r²SCAN+rVV10 gives the band of the bend of SiH bonded to three Si (2 modes per cell) at the reacting site after the step Si2H6(g) → Si2H5* + H* (at the two atoms of one dimer (bare Si and bare Si)) on otherwise H-terminated Si(001)-2×1 (supercell cross-section 2.4 nm²) (remark: not checked against measurements; this method's intensities are noisy on Si and Ge, and weak ones by twofold or more; the product may have lower forms) an IR intensity per cell with the field normal to the surface of 0.4 km/mol.
rev-vdW-DF2 predicts that the band of the O-H stretch of OH bonded to Si (2 modes per cell) at the reacting site before the step O-H* + SiMe2(NMe2)2 → O-SiMe2(NMe2)* + HNMe2 on Q³ α-cristobalite SiO₂(101) surface (4.9 SiOH nm⁻²) (supercell cross-section 1.6 nm²) (remark: not checked against measurements) has an IR intensity per cell with the field normal to the surface of 5.4 km/mol.
PBEsol gives the band of the bend of NH bonded to two Si (2 modes per cell) at the reacting site before the step N-H* + Si(nPr)Cl3 → N-Si(nPr)Cl2* + HCl on β-Si₃N₄(0001) surface terminated with 6.0 NH₂ and 6.0 NH per nm² (supercell cross-section 1.5 nm²) (remark: not checked against measurements) an IR intensity per cell with the field normal to the surface of 18 km/mol.
PBEsol predicts that the band of the skeletal bend at CH bonded to two C (mixed with the skeletal bend at C bonded to two C and N; the 3rd highest in wavenumber of 5 such; one mode per cell) at the reacting site after the step aniline → NHPh* + H* (aniline dissociates at a bond to H) on bare copper (111) substrate (supercell cross-section 0.9 nm²) (remark: not checked against measurements; the product may have lower forms) has an IR intensity per cell with the field normal to the surface of 6.2 km/mol.
PBEsol gives the band of the O-H stretch of hydrogen-bonded OH bonded to two Al (the higher in wavenumber of 2 such; one mode per cell) at the reacting site after the step O-H* + SiMe3(NMe2) → O-SiMe3* + HNMe2 on hydroxylated α-Al2O3(0001), with 15.3 bridging OH per nm² (1.4 nm² cell) (remark: not checked against measurements; the product may have lower forms; rough, from few k-points) an IR intensity per cell summed over both in-plane directions of 760 km/mol.
rev-vdW-DF2 predicts that the band of the antisymmetric N-H stretch of NH2 bonded to N and Ru (one mode per cell) at the reacting site after the step N2H4 → NHNH2* + H* (N2H4 dissociates at a bond to H) on bare ruthenium (0001) substrate (supercell cross-section 1.0 nm²) (remark: not checked against measurements; the product may have lower forms) has an IR intensity per cell with the field normal to the surface of 0.0 km/mol.
r²SCAN+rVV10 predicts that the band of the bend of NH bonded to three Al (2 modes per cell) at the reacting site after the step N2H4(g) → N2H3* + H* (at two bonded surface atoms (bare Al and bare N)) on clean AlN(10-10) (supercell cross-section 1.2 nm²) (remark: not checked against measurements; the product may have lower forms) has an IR intensity per cell with the field normal to the surface of 6.8 km/mol.
rev-vdW-DF2 gives the band of the C-H stretch of CH2 bonded to C and N (the higher in wavenumber of 2 such; one mode per cell) at the reacting site after the step O-H* + Hf(NEtMe)4 → O-Hf(NEtMe)3* + HNEtMe on 2×1-reconstructed (100) face of germanium with each row consisting of identically oriented OH–Ge–Ge–H dimers (supercell cross-section 1.3 nm²) (remark: not checked against measurements; the product may have lower forms) an IR intensity per cell with the field normal to the surface of 1.1 km/mol.
rev-vdW-DF2 gives the band of the bend of OH bonded to two Hf (the 3rd highest in wavenumber of 3 such; 3 modes per cell) at the reacting site before the step O-H* + HfCl4 → O-HfCl3* + HCl on OH-terminated monoclinic HfO₂(001) (7.6 bridging OH nm⁻²) (supercell cross-section 1.1 nm²) (remark: not checked against measurements; less sure, as it couples to atoms that were held) an IR intensity per cell with the field normal to the surface of 35 km/mol.
PBEsol predicts that the band of the bend of OH bonded to three Mg (the higher in wavenumber of 2 such; 4 modes per cell) at the reacting site after the step O-H* + HfCl4 → O-HfCl3* + HCl on hydroxylated MgO(111), with 13.1 bridging OH per nm² (supercell cross-section 0.9 nm²) (remark: not checked against measurements; the product may have lower forms; rough, from few k-points) has an IR intensity per cell summed over both in-plane directions of 480 km/mol.
PBEsol predicts that the band of the As-H stretch of AsH bonded to three Al (one mode per cell) at the reacting site after the step AsH2C(CH3)3(g) → AsHC(CH3)3* + H* (at two bonded surface atoms (bare Al and bare As)) on clean AlAs(110) (supercell cross-section 1.4 nm²) (remark: not checked against measurements; the product may have lower forms) has an IR intensity per cell with the field normal to the surface of 2.8 km/mol.